DFT results

1. copper (Cu) (Fm-3m), (775) slab, vicinal to (111), no surface reconstruction: PBEsol (remark: not checked against measurements) surface energy 1.73 J/m² [expt.: Cu (Fm-3m): mean surface energy 1.78 J/m²]
2. the aqueous cleavage of the B-O bond of B(OH)F-OSi(OH)3 (a cluster model of borosilicate glass) by water, 3 further explicit waters, in pure water, associative path: DLPNO-CCSD(T)/CBS//B3LYP-D4 plus ωB97M-V/SMD solvation (remark: this method missed its lab check) Gibbs energy barrier at 25 °C (largest rise from the reactants or any minimum reached first) 37.1 kJ/mol, log10 of the Eyring rate per bond in s⁻¹ (25 °C, in pure water) 6.3
3. a-InGaZnO (In:Ga:Zn = 1:3:2), O atom (neighbours Ga at 1.85 Å (which has 4 O), Zn at 2.10 Å (4 O), In at 2.11 Å (5 O)), quenched, defect-free, sample ID 2, 1 eV broadening applied, energy calibrant: measured ZnO peak: LAK with a full core hole on r2SCAN geometries (remark: not checked against measurements; a learned potential made the glass) peak cross-section of the O K-edge absorption (1st of 2 peaks) 1.10 Mb, peak cross-section of the O K-edge absorption (2nd of 2 peaks) 0.41 Mb
4. gaseous SbH2Et, name: ethyldihydridoantimony: ωB97M-V//ωB97X-D3(BJ) (remark: not checked against measurements) vertical ionization energy 8.97 eV, adiabatic ionization energy 8.50 eV
5. baddeleyite-type hafnium oxide, N-H pair (N_i–H_i), C1 geometry, q = +2: HSE06 at r2SCAN's lattice (remark: the structure may be metastable in r2SCAN) distance H···O (to the nearest acceptor that the defect's H faces) 2.044 Å, bond length N-H (at the defect) 1.027 Å
6. β-Si3N4(0001) with 6.0 NH2 and 6.0 NH per nm², Ru atom (in C8H10O2Ru; bonded to 6 C, and to N of the surface) of the adsorbed product of the step Ru(dmbd)(CO)3 → Ru(dmbd)(CO)2* + CO (dmbd = 2,3-dimethylbutadiene), coverage 0.67 per nm²: r2SCAN ΔSCF on r2SCAN+rVV10 geometries (remark: not checked against measurements; the product may have lower forms; less sure for a transition metal in a compound) core-level Ru 3d5/2 binding-energy shift (relative to Ru bonded to 7 C in gaseous Ru(dmbd)(CO)3) -2.40 eV, initial-state part of the Ru 3d5/2 shift (relative to Ru bonded to 7 C in gaseous Ru(dmbd)(CO)3) -1.65 eV, final-state (screening) part of the Ru 3d5/2 shift (relative to Ru bonded to 7 C in gaseous Ru(dmbd)(CO)3) -0.75 eV
7. Pt(acac)2(ads) on Pt(111), acac: acetylacetonate: detailed balance with unit sticking on rev-vdW-DF2 (remark: this method missed its lab check on binding energies) log10 of the desorption rate constant in s⁻¹ (200 °C) -5.4, log10 of the desorption rate constant in s⁻¹ (300 °C) -0.9, log10 of the desorption rate constant in s⁻¹ (400 °C) 2.2
8. amorphous In-Ga-Zn oxide (In:Ga:Zn = 4:2:3), O atom (bonded to 1 In, 2 Ga and 1 Zn; to 1 In and 2 Ga without the defect; 3.06 Å from the defect) at an O vacancy (charge +2; the missing O was bonded to 1 In, 1 Ga and 1 Zn; nearest metals Zn at 2.0 Å, Ga at 2.5 Å, In at 2.5 Å, Zn at 3.2 Å and Ga at 3.6 Å): r2SCAN (remark: such values missed their lab check; a learned potential made the glass) quadrupole coupling C_Q of ¹⁷O 2.15 MHz, field-gradient asymmetry η 0.47
9. the gas-phase reaction LaCp2(OH) → LaCp2 + OH: a collision-limit estimate on CCSD(T)//PBE0-D3(BJ) (remark: not checked against measurements; a large T1 diagnostic) log10 of an upper bound on the high-pressure rate constant in s⁻¹ (200 °C) -41.3, log10 of an upper bound on the high-pressure rate constant in s⁻¹ (300 °C) -31.2, log10 of an upper bound on the high-pressure rate constant in s⁻¹ (400 °C) -24.2
10. dissociative ionization of gaseous SnF4(PH3) to SnF4⁺ + PH3 + 2e⁻ by electron impact: B2GP-PLYP-D3(BJ)//ωB97X-D3(BJ) (remark: not checked against measurements) thermochemical threshold energy at 0 K 14.86 eV
11. gas-phase reaction Ta(O)Et3 → Ta(O)Et2 + Et: CCSD(T)//PBE0-D3(BJ) bond dissociation enthalpy at 298 K 309.3 kJ/mol
12. wurtzite GaN (P63mc), Ge on Ga's site, charge +1: r2SCAN (remark: such values missed their lab check) initial-state N 1s binding-energy shift from the perfect crystal (mean over 4 atoms 1.9 Å from the defect's centre) 0.96 eV
13. gaseous LuOF, name: fluorooxolutetium: ωB97M-V//ωB97X-D3(BJ) change in the cation's energy on relaxing from the neutral's geometry -0.54 eV, change in the anion's energy on relaxing from the neutral's geometry -0.09 eV
14. gas-phase dissociative electron attachment e⁻ + HfCl3(OiPr) → HfCl3⁻ + OiPr: B2GP-PLYP-D3(BJ)//ωB97X-D3(BJ) (remark: not checked against measurements) thermochemical threshold energy at 0 K 4.28 eV
15. amorphous In-Ga-Zn oxide (In:Ga:Zn = 3:1:1), O atom (neighbours Zn at 1.96 Å (which has 4 O), Zn at 2.06 Å (5 O), In at 2.08 Å (5 O), Zn at 2.14 Å (4 O)), defect-free, quenched sample 4, 1 eV broadening, energy scale calibrated to ZnO's measured peak: r2SCAN with half a core hole (remark: not checked against measurements; a learned potential made the glass) peak cross-section of the O K-edge absorption (1st of 3 peaks) 0.81 Mb, peak cross-section of the O K-edge absorption (2nd of 3 peaks) 0.93 Mb, peak cross-section of the O K-edge absorption (3rd of 3 peaks) 0.49 Mb
16. ZnEt2 adsorbed on fluorinated α-Al2O3(0001), with 15.3 bridging F per nm², non-dissociative adsorption, θ = 0.73 nm⁻²: r2SCAN+rVV10 deformation energy of the surface 0.00 eV, deformation energy of the adsorbate 0.01 eV, interaction energy of the deformed adsorbate and surface -0.42 eV, nonlocal dispersion term of the adsorption energy -0.31 eV
17. [1-10] asymmetric tilt grain boundary Σ11 (441)//(-2-25) of fcc aluminum: r2SCAN (remark: a lower structure may exist) radius of the largest interstitial hole, to the nearest nucleus 2.24 Å
18. reaction 1/2 [RhCl(CO)2]2(g) + 3/2 H2O2(g) → Rh(s) + 2 CO2(g) + HCl(g) + H2O(g): optB88-vdW//rev-vdW-DF2 (remark: this method missed its lab check, putting depositions too far uphill) electronic reaction energy -4.99 eV, reaction free energy with each gas at 1 bar (200 °C) -6.19 eV, reaction free energy with each gas at 1 bar (300 °C) -6.41 eV, reaction free energy with each gas at 1 bar (400 °C) -6.64 eV
19. H-covered Ge(001)-2×1, with its top layer of Si, reaction H* + H* → H2(g) (recombinative desorption; both atoms leave one Si atom) with both atoms from the first of two neighbouring top atoms that aren't dimerised (SiH-H and SiH-H), 2.56 nm² slab cell: r2SCAN+rVV10 (remark: not checked against measurements) reaction energy (to the separated products) 1.77 eV, reaction energy (to the adsorbed products, before desorption) 1.72 eV, desorption energy of the gaseous product 0.05 eV
20. decomposition of surface-bound MoO(C2H5)F3 to surface-bound MoO(C2H4)F3 and hydrogen adatom on Mo(110): r2SCAN+rVV10//rev-vdW-DF2 (remark: the same calculation in rev-vdW-DF2 missed its lab check) activation barrier from the adsorbed reactant 0.68 eV
21. peroxo defect of charge +2 arising from hole self-trapping in noncrystalline In-Ga oxide (In:Ga molar ratio 1:2), on atoms within a few angstroms of one oxygen site at the valence band top, originally bonded to indium atoms at 2.02, 2.08 and 2.12 Å: HISS (remark: a learned potential made the glass; not checked against measurements, and a related check on crystals missed; one site in one model) transition level below conduction band (+2/0) 2.42 eV, transition level above valence band (+2/0) 1.53 eV
22. clean (111) surface of iridium, surface Ir atom (bonded to 9 Ir, and to Cl and Si of the adsorbate; level with the adsorbate-free surface's top heavy atom) beside reacted SiH2Cl2 (split into Cl2Si (on Ir) and 2 × H (on Ir)), surface coverage 0.98 nm⁻²: PBEsol ΔSCF on r2SCAN+rVV10 geometries (remark: its lab check passed, but had no case like this; other products may be lower) core-level Ir 4f7/2 binding energy (from the Fermi level, calibrated to one measured line) 60.47 eV, core-level Ir 4f7/2 binding-energy shift (relative to the substrate's own line) -0.34 eV
23. bulk ZnO (P63mc), etch reaction ZnO(s) + 2 Hacac(g) → Zn(acac)2(g) + H2O(g): r2SCAN+rVV10 overall reaction energy per atom removed 0.34 eV
24. chlorine incorporated in place of oxygen in an amorphous Ga-Zn-O network (Ga-to-Zn ratio of 1 to 1), on a host O site, original nearest neighbours Ga (1.84 Å), Ga (1.86 Å) and Zn (1.94 Å): HISS (remark: a learned potential made the glass; not checked against measurements; one site in one model; includes a lasting rearrangement of the glass) transition level below conduction band (+1/-1) 0.11 eV
25. silica (SiO2) (P3121), trigonal α-quartz lattice, stretched along [10-1-1], other strains unconstrained: r2SCAN (remark: the indices depend on the axes' setting, which may be turned 180° about c from the usual one) shortest Si-O distance (among the unstrained crystal's neighbours, at the highest stress) 1.61 Å, longest Si-O distance (among the unstrained crystal's neighbours, at the highest stress) 1.62 Å
26. Ru_3 cluster on 1L-WS2, most favorable adsorption geometry found, cluster unreacted with the surface: r2SCAN+rVV10 (remark: this method missed its lab check) binding energy per atom against isolated adatoms (positive if bound) 0.81 eV, energy per atom relative to the bulk metal 3.34 eV, binding energy per atom against free atoms (positive if bound) 3.33 eV
27. c-silicon, C-C pair (C_i–C_Si), charge -1, spin 1/2, about C2v symmetry, nucleus: Si with 1 C at 1.85 Å and 3 Si at 2.34 to 2.43 Å, 2.77 Å from the atom with the most spin, mean of 2 alike: r2SCAN on HSE06 geometries net spin on the atom (in its Voronoi cell) 0.041 electrons
28. t-phase ZrO2 (P42/nmc) with 6.25% Ga (cation-site basis) and 1.56% compensating O vacancies (O-site basis), lattice-matched to the polar phase's (111) plane under -3% biaxial strain, own minimum-energy orientation, cation disorder from a single Zr30Ga2O63 SQS: LDA (remark: the same calculation in r2SCAN+rVV10 missed its lab check) mean static permittivity (at fixed strain) 33.4, static permittivity normal to the film (at fixed strain, with its fourfold axis at about 55° to the film's normal) 42.2, lowest principal static permittivity (at fixed strain) 20.1, middle principal static permittivity (at fixed strain) 31.0, highest principal static permittivity (at fixed strain) 49.2
29. gaseous RuOBr3, name: tribromooxoruthenium: B2GP-PLYP-D3(BJ)//ωB97X-D3(BJ) (remark: not checked against measurements) vertical ionization energy 9.17 eV, adiabatic ionization energy 9.01 eV, vertical electron affinity 3.25 eV, adiabatic electron affinity 3.63 eV
30. Al3N4Y (Cm), substitutional Cr impurity at the Al site (Cr_Al), atomically ordered alloy, substitution at the 2a Wyckoff site, 4 neighbouring N atoms, average site–N distance 1.95 Å: HSE06 (remark: less sure for a partly filled d or f shell; the host's gap may be too narrow; this method missed its lab check) transition level above valence band (+3/+1) 0.37 eV, transition level below conduction band (+3/+1) 3.37 eV, transition level above valence band (+1/0) 1.74 eV, transition level below conduction band (+1/0) 2.00 eV, transition level above valence band (0/-1) 2.76 eV, transition level below conduction band (0/-1) 0.98 eV
31. reaction Al(C2H5)2(EtCp)* → Al(C2H5)(EtCp)* + C2H5* on Al-terminated RuAl(100): rev-vdW-DF2 Al-C distance in the transition state (breaking bond) 2.45 Å, magnitude of the transition state's imaginary frequency (rigid slab) 46 cm-1, net Bader charge on the adsorbate in the transition state -1.41 e, zero-point correction to the forward barrier 0.02 eV
32. IGZO (InGaZnO4) (P2/m), N-Li pair (N_O–Li_Zn), Ga and Zn ordered in rows, charge +3, spin 1/2, on the O site with 2 Ga and 2 Zn at a mean 1.99 Å, about C1 symmetry, nucleus: Li with 2 O at 1.74 to 1.80 Å, 1 N at 1.86 Å and 1 Ga at 2.59 Å, part of the defect, 1.86 Å from the atom with the most spin: PBEsol on HSE06 geometries isotropic ⁷Li hyperfine coupling a 20.7 MHz, axial ⁷Li hyperfine coupling b (A∥ = a + 2b) 4.39 MHz, quadrupole coupling eQVzz/h of ⁷Li -0.34 MHz, net spin on the atom (in its Voronoi cell) 0.027 electrons